Simulation summary

compound  symmetry  method  remark  E<sub>f</sub> [eV per atom]
CoTi<sub>2</sub>  I4/mcm, No. 140  DFT-r2SCAN  -  -0.20
Sn<sub>2</sub>GaIn  P4/mmm, No. 123  optPBE-vdW  -  0.04
PbSnCu<sub>4</sub>Te<sub>6</sub>  Cm, No. 8  DFT-r2SCAN  -  -0.16
Ti3Pt  P63/mmc  DFT (LDA)  doubtful: it includes the strain energy of another functional's geometry  -0.49